1. Ta2WMo2 (space group C2/m), (100) surface, 19.6 Å film: EAM (force field) surface energy per unit area 2.38 J m⁻²
2. CdHgZnS3 (space group P3m1), (11-20) surface, 8.2 Å film: revPBE (remark: doubtful: it includes the strain energy of another functional's geometry) surface energy per unit area 0.16 J m⁻²
3. InCl (space group Cmcm), (001) surface, 6.7 Å film: PET-MAD-S 1.6 (machine-learned potential) surface energy per unit area 0.19 J m⁻²
4. orthorhombic Hf2TiN3 (001) surface (space group Immm), 14.0 Å thick layer: rev-vdW-DF2 (remark: doubtful: it includes the strain energy of another functional's geometry) surface energy per unit area 3.23 J m⁻²